Calculated properties

With DFT (PBE), we obtain for a 2D sheet of GaTe (+0.8% biaxial strain in its plane) a valence band maximum below the vacuum level of 5.29 eV.